DFT results

Ni3Cu (P4/mmm), (110) surface, 3.5 Å film
functional: MEAM (force field)
surface energy: 1.75 J/m2

ordered In0.625Ga0.375P0.5As0.5 (#160), Si replacing P (SiP) (site 3 of 4), 1 in 12
functional: SOGGA
remark: doubtful: it includes the strain energy of another functional's geometry
substitution energy: 1.58 eV

MnFe2Co3 (Cmmm), (100) surface, 8.3 Å film
functional: PBEsol
work function: 4.15 eV

ordered Ga0.75Al0.25P (#121), Se replacing P (SeP), 1 in 16
functional: r2SCAN
computed widest gap near the Fermi level: 1.638 eV
computed gap between filled and empty levels: 0.000 eV

Sr2Au6AgZn (C2/m), neutral H interstitial, 30-atom cell
functional: r2SCAN
largest shift of a host atom: 0.399 Å

Al2MnTi (#123), (110)-oriented surface, 5.9 Å film
functional: SOGGA
remark: doubtful
work function: 4.23 eV

Sr2BiF2 (I4/mmm), neutral Sr vacancy, 25-atom cell
functional: r2SCAN+D4+SOC
density of states within about 0.4 eV of the Fermi level: 0.222 states/eV per atom

In2Au2Sn (P21/m)
functional: PET-OMAD-S (machine-learned potential)
shear modulus (Hill average): 16.21 GPa
Young's modulus (Hill average): 45.16 GPa
Poisson's ratio (Hill average): 0.393
longitudinal speed of sound in a polycrystal: 2.985 km/s
transverse speed of sound in a polycrystal: 1.252 km/s
elastic Debye temperature: 146.5 K

Ge2O8ScTa (#82), neutral Ge vacancy (VGe) (site 2 of 2), 24-atom cell
functional: PBEsol+SOC
net spin moment of the cell: 3.999 μB
largest spin moment on one atom: 0.629 μB
largest orbital moment on one atom, in size: 0.006 μB

MgPt2Sn3Sr2 (#8), (010)-oriented surface, 8.8 Å film
functional: PBEsol
work function: 3.70 eV

IrCo5 (Cm), (010) surface, 7.6 Å film
functional: HSE06
computed band gap: 0.00 eV

wurtz-stannite Cu2HgS4Si
functional: optPBE-vdW
remark: doubtful: it includes the strain energy of another functional's geometry
energy of formation: -0.46 eV/atom

AlBIn2Sb4 (#25)
functional: r2SCAN
lattice constant a: 4.296 Å
lattice constant b: 8.636 Å
lattice constant c: 6.247 Å

AgAuBaS2 (#12), neutral interstitial Ba (Ba_i), 30-atom cell, from the pure elements
functional: HSE06
remark: doubtful: it includes the strain energy of another functional's geometry
defect formation energy: 0.73 eV

AsP2Sc4Se (#123)
functional: HSE06
longitudinal speed of sound in a polycrystal: 6.738 km/s
transverse speed of sound in a polycrystal: 4.040 km/s
elastic Debye temperature: 495.4 K

LaY2Li3 (P4/mmm)
functional: r2SCAN
volume: 27.4 Å³/atom